Calculated properties

compound	case	functional	remark	result
elementary step Si(CH3)(OH)* + * → CH3* + SiOH* on W(110)	-	r2SCAN+rVV10//rev-vdW-DF2	the same calculation in rev-vdW-DF2 missed its lab check	activation barrier from the adsorbed reactant 0.53 eV
the gas-phase dissociation GeHCl2⁺ → GeHCl⁺ + Cl	-	ωB97M-V//ωB97X-D3(BJ)	not checked against measurements	dissociation energy at 0 K 3.73 eV
gas-phase dissociative ionization e⁻ + ZnMe(OSiH3) → Zn(OSiH3)⁺ + CH3 + 2 e⁻	-	ωB97M-V//ωB97X-D3(BJ)	not checked against measurements	thermochemical threshold energy at 0 K 12.05 eV
gaseous Sb4	name: tetraantimony	ωB97M-V//ωB97X-D3(BJ)	not checked against measurements	vertical ionization energy 7.98 eV; adiabatic ionization energy 7.61 eV; adiabatic electron affinity 0.79 eV; anion vertical detachment energy 1.48 eV
fcc Ag	interstitial O (O_i) diffusion, path: the lowest for long-range travel	PBEsol	this method missed its lab check	migration volume (positive if pressure raises the barrier) 2.5 Å³; slope of the migration barrier with tensile biaxial strain in the (111) plane (minimum over orientations) -126 meV/%; slope of the migration barrier with tensile biaxial strain in the (111) plane (maximum over orientations) 15 meV/%; slope of the migration barrier with tensile strain under uniaxial stress along [100] -3 meV/%
wurtzite-structure GaN with 16.7% of its cation sites occupied by La	(0001) epitaxial film, 0% biaxial strain, alloy modeled by one Ga40La8N48 SQS, polarization reversal of 48 formula units along the lowest path found without constraints	r²SCAN	not checked against measurements	switching barrier 61.6 meV per formula unit
polar o-ZrO2 with 3.12% of the cations replaced by Cd and 1.56% of the O sites left vacant as compensation	fully relaxed Zr31CdO63 supercell, one special quasi-random structure	PBEsol	not checked against measurements	lattice constant a 5.257 Å; lattice constant b 5.051 Å; lattice constant c 5.089 Å
gas-phase reaction e + RuF4 → RuF3 + F⁺ + 2e	-	PBE0-D3(BJ)//ωB97X-D3(BJ)	not checked against measurements	thermochemical threshold energy at 0 K 20.89 eV